r²SCAN+rVV10 run on Si(110) covered with hydrogen except at the reacting site, gain peak (mostly the Si-H stretch of SiH bonded to three Si; the higher in wavenumber of 2 such) in the infrared difference spectrum (after less before, reacting groups only, field normal to the surface, 20 cm-1 line width) of the step H2O(g) → OH* + H* (at two bonded surface atoms (bare Si and bare Si)), 1.3 nm² surface cell (remark: not checked against measurements; the product may have lower forms) finished: IR intensity gain per cell, expressed as a single line of equal peak height = 1.9 km/mol
r²SCAN+rVV10 run on bare Ru(0001), gain peak (mostly the Si-H stretch of SiH bonded to three Ru) in the infrared difference spectrum (after less before, reacting groups only, field normal to the surface, 20 cm-1 line width) of the step SiH3* → SiH2* + H* (earlier: SiH4 dissociates at its bond to H), 1.0 nm² cell (remark: not checked against measurements; other bonds also changed, which the equation doesn't show; the product may have lower forms) finished: IR intensity gain per cell, expressed as a single line of equal peak height = 40 km/mol
r²SCAN+rVV10 run on hydroxylated α-cristobalite SiO2(101) (single silanols, 4.9 OH/nm²), gain peak (mostly the C-O stretch of O bonded to C and Hf) in the infrared difference spectrum (after less before, reacting groups only, field normal to the surface, 20 cm-1 line width) of the step O-HfCl3* + iPrOH → O-HfCl2(OiPr)* + HCl (earlier: HfCl4 binds at O-H and loses Cl as HCl), 1.6 nm² surface cell (remark: not checked against measurements; the product may have lower forms) finished: IR intensity gain per cell, expressed as a single line of equal peak height = 8.9 km/mol